First-principles data

Crystal & System & Method & Remark & Δω_harm (¹¹B→¹⁰B at defect B) [cm-1] \\
\hline
gallium nitride & nearest-neighbor B_Ga–Ga_i pair, charge 0, Cs symmetry, local vibrational mode: the 4th highest of 4, in a phonon gap & DFT (r2SCAN) & its lab check passed, but had no case like this & 13.0 \\